First-principles data

Aem2 Bi2TeO5(100) on F-43m GaAs(110) / r2SCAN+rVV10 with HSE06 band edges / valence offset (film less substrate): -2.17 eV / conduction offset (film less substrate): -0.388 eV
Al$_{0.625}$Ga$_{0.375}$As$_{0.5}$Sb$_{0.5}$/InAs$_{0.5}$P$_{0.5}$, pseudomorphic on InAs(001) / HSE06 + SOC / electron barrier from the first layer into the second: -0.840 eV / hole barrier from the first layer into the second: 0.293 eV / computed first layer's gap: 1.20 eV / computed second layer's gap: 0.652 eV
4H-SiC with an amorphous GeO$_{2}$ overlayer / r2SCAN with hybrid band edges (remark: a learned potential made the glass) / hole barrier: 3.45 eV
TiTaSi (Fmmm, #69) / r²SCAN / shear modulus: 128 GPa / Young's modulus: 314 GPa